{"formula": "TiVCl6", "sg": "C2/m", "case": "Co substituting for V, 1 in 4", "xc": "DFT-HSE06", "computed largest gap near EF [eV]": 1.366, "computed E_LUMO − E_HOMO [eV]": 1.366, "net spin magnetic moment per cell [μB]": 0.000, "largest atomic spin magnetic moment [μB]": 2.674}